First-principles data

## C14H10F3NO (P-1)
HSE06 results
calculated Eg: 3.85 eV

## tetragonal TaNb2Rh (P42/mmc)
r²SCAN results
formation energy per atom: -0.33 eV per atom

## trigonal TaNiP8 (P-31c)
r²SCAN results
first-neighbor distance r(P–P): 2.23 Å
nearest-neighbour Ni–P distance: 2.31 Å
nearest-neighbour Ta–P distance: 2.57 Å

## Ca2NiSi2 (C2/m)
r²SCAN results
perceptual lightness L*: 74
CIELAB red-green coordinate a*: -5
b* coordinate in CIELAB colour space: 6
metric chroma C*ab: 8

## ferroelastic K1.5Na0.5SeO4
r²SCAN results
nearest-neighbour Se–O distance: 1.63 Å
nearest-neighbour Na–O distance: 2.35 Å
nearest-neighbour K–O distance: 2.58 Å

## Ni12GeSb3 (P4/mmm)
r²SCAN results
DOS(EF) (with SOC): 0.77 per eV per atom

## monoclinic C12H18N2O2 (P21/c)
r²SCAN+rVV10 results
b-axis hole effective mass: 5.4 m₀
valence-band hole effective mass at an angle of 3° to c: 6.5 m₀
hole eff. mass (3° from bc-plane normal): 17 m₀

## monoclinic FrLiPbO3 (P21/m)
r²SCAN results
average atomic basin volume of francium from Bader analysis: 37.8 Å^3
average atomic basin volume of lithium from Bader analysis: 2.9 Å^3
average atomic basin volume of lead from Bader analysis: 15.1 Å^3
average atomic basin volume of oxygen from Bader analysis: 16.6 Å^3

## Mn2GeS4 (Pnma)
r²SCAN results
effective electron mass in the b direction: 0.90 m₀
electron effective mass me* along the c direction: 1.5 m₀
electron mass parallel to the a-axis: 4.5 m₀

## orthorhombic YPt2Zn3 (Immm)
r²SCAN results
mean Bader effective charge QB of Y: 1.79 e
mean Bader effective charge QB of Pt: -1.34 e
mean Bader effective charge QB of Zn: 0.30 e

## CsLaIn2Cl6 (R3)
r²SCAN+rVV10 results
electron effective mass: 17.00 m₀

## tetragonal WNi2Pt (I-4m2)
r²SCAN results
DOS(EF) (with SOC): 0.60 per eV per atom
binding energy per atom relative to free atoms (SOC included): 5.63 eV per atom

## orthorhombic MgScTiS4 (Imma)
r²SCAN results
net spin moment: 0.14 Bohr magnetons per atom

## orthorhombic YNiSn (Pnma)
r²SCAN results
absorption cross section per unit volume of a small sphere in water from 400 to 700 nm: 16 μm²/μm³
absorption cross section per unit volume of a small sphere in water from 700 to 1350 nm: 7.0 μm²/μm³

## rhombohedral ordered Rb0.5K0.5VCl4 (R-3)
r²SCAN+U+rVV10 results
number of electrons in occupied 3p states per Cl atom: 5.5
centroid of the occupied Cl 3p PDOS (E_VBM = 0): -2.79 eV

## monoclinic K2CdPu3O12 (P2/c)
r²SCAN results
saturation magnetisation μ_0M_s: 0.16 T